Simulation summary

r2SCAN with half a core hole run on amorphous oxide with a metal composition of In:Ga:Zn = 1:4:1, O atom (neighbours Ga at 1.88 Å (which has 5 O), Zn at 1.95 Å (4 O), Zn at 2.00 Å (4 O), In at 2.42 Å (6 O)), defect-free quenched configuration #3, spectral broadening 1 eV, measured ZnO peak used as the energy calibration standard (remark: not checked against measurements; a learned potential made the glass) finished: O K-edge XAS peak cross-section (1st of 4 peaks) = 1.10 Mb, O K-edge XANES peak height (absolute cross section, 2nd of 4 peaks) = 0.80 Mb, O K-edge absorption cross section at the 3rd of 4 peaks = 0.65 Mb, peak absorption cross section σ_peak at the oxygen K edge (4th peak out of 4) = 0.70 Mb
LAK with a full core hole on r2SCAN geometries run on amorphous In-Ga oxide (In:Ga = 1:1), O atom (neighbours Ga at 1.83 Å (which has 4 O), In at 2.03 Å (5 O), In at 2.24 Å (6 O)), defect-free, quenched sample 5, 1 eV broadening, energy scale calibrated to ZnO's measured peak (remark: not checked against measurements; a learned potential made the glass) finished: O K-edge XAS peak cross-section (1st of 2 peaks) = 1.15 Mb, O K-edge XANES peak height (absolute cross section, 2nd of 2 peaks) = 0.44 Mb